Simulation summary

Crystal	Symmetry	System	Functional	Result
triclinic Bi4Sb2Te9	P-1	scandium-on-antimony substitution (Sc_Sb), substituted fraction x = 1/4	r2SCAN+rVV10	lattice constant a 4.349 Å; lattice constant b 10.76 Å; lattice constant c 11.50 Å; mean distance from the doped site to its 6 nearest neighbours 2.970 Å; change in volume per atom -0.506 %
trigonal InAlN2	P3m1	gallium-on-indium substitution (Ga_In) (site 3 of 3), substituted fraction x = 1/9	r2SCAN meta-GGA	lattice constant a 3.296 Å; lattice constant c 16.19 Å; mean distance from the doped site to its 4 nearest neighbours 1.947 Å; change in volume per atom -1.876 %